Computed values

1. zinc-blende gallium arsenide, (Si_Ga + V_Ga) complex, charge -1, spin 1/2, about C1 symmetry, nucleus: As with 3 Ga at 2.42 to 2.46 Å, 3.6 Å from the atom with the most spin: DD-PBE0 on HSE06 geometries (remark: the isotropic part lacks core polarization) isotropic ⁷⁵As hyperfine coupling a 188 MHz, axial ⁷⁵As hyperfine coupling b (A∥ = a + 2b) 33.2 MHz
2. wurtzite gallium nitride in P6₃mc, (As_N + Li_Ga) complex, charge -1, spin 1/2, about C3v symmetry, nucleus: As with 3 Ga at 2.30 Å and 1 Li at 2.39 Å, part of the defect and with the most spin: DD-PBE0 on HSE06 geometries (remark: the isotropic part lacks core polarization) isotropic ⁷⁵As hyperfine coupling a 610 MHz, axial ⁷⁵As hyperfine coupling b (A∥ = a + 2b) 178 MHz